1. LaAu2Al2 (P4/nmm): r²SCAN net magnetic moment 0.00 μB per atom
2. Li2GeOS2 (Cmc21): r²SCAN net magnetic moment 0.00 μB per atom
3. LuAg8Mg16Ga7Te32 (I-42m): HSEsol net magnetic moment 0.00 μB per atom
4. Ta3NbSe2 (P4mm): vdW-DF-cx net magnetic moment 0.00 μB per atom
5. Pb5Bi2S8 (C2/m): r²SCAN net magnetic moment 0.00 μB per atom
6. Ga7Ti(BF4)8 (P1): r²SCAN net magnetic moment 0.00 μB per atom
7. Li3Ni4SbO8 (C2/m): r2SCAN+U net magnetic moment 0.25 μB per atom
8. AgSbTe (C2/m): r2SCANh net magnetic moment 0.00 μB per atom
9. SnVO4 (Cmmm): r2SCAN+U+rVV10 net magnetic moment 0.17 μB per atom
10. CaZrN2 (R-3m): DFT-LDA net magnetic moment 0.00 μB per atom
11. La6Ga11TaO28 (C2): r2SCAN+rVV10 net magnetic moment 0.00 μB per atom
12. LaGaTeO6 (P-31c): r2SCAN+rVV10 net magnetic moment 0.00 μB per atom
13. In2SnTe (Cmcm): r2SCAN+rVV10 net magnetic moment 0.00 μB per atom
14. AsTeSe2 (P1): r2SCAN+rVV10 net magnetic moment 0.00 μB per atom
15. LaCu2Al4Si (Pmm2): r2SCAN+rVV10 net magnetic moment 0.00 μB per atom
16. BiSb3 (R-3m): r2SCAN+rVV10 net magnetic moment 0.00 μB per atom
17. KLaS4 (P4/nbm): r2SCAN+rVV10 net magnetic moment 0.00 μB per atom
18. HgCd4O5 (I4/m): r²SCAN net magnetic moment 0.00 μB per atom
19. Y7Al24CrO48 (C2): r²SCAN (remark: the magnetic order is undecided) net magnetic moment 0.04 μB per atom
20. Ta3GeN (Cmcm): r2SCAN+rVV10 net magnetic moment 0.00 μB per atom
21. G-phase Hf6Co7Al16: r2SCAN+rVV10 net magnetic moment 0.22 μB per atom
22. Ti3Ir3Al2 (R3m): r²SCAN net magnetic moment 0.00 μB per atom
23. SrCaZn (Pnma): r²SCAN net magnetic moment 0.00 μB per atom
24. fcc Pd: GGA-PBEsol net magnetic moment 0.00 μB per atom
25. Y3InO6 (R-3): HSE net magnetic moment 0.00 μB per atom
26. Ba4PbBi3O12 (C2/m): r²SCAN net magnetic moment 0.00 μB per atom
27. TiTaSbO6 (Cc): HSE net magnetic moment 0.00 μB per atom
28. HoCu2Ge2 (I4/mmm): r²SCAN (remark: 4f moments left out) net magnetic moment 0.00 μB per atom
29. Zr3Hg (Pm-3n): r2SCAN+rVV10 net magnetic moment 0.00 μB per atom
30. Zr2TiAl3 (P63/mmc): r²SCAN net magnetic moment 0.14 μB per atom
31. Sc11Ga20TcO48 (P1): r²SCAN net magnetic moment 0.03 μB per atom
32. YTi2Ir2 (I4/mmm): r²SCAN net magnetic moment 0.00 μB per atom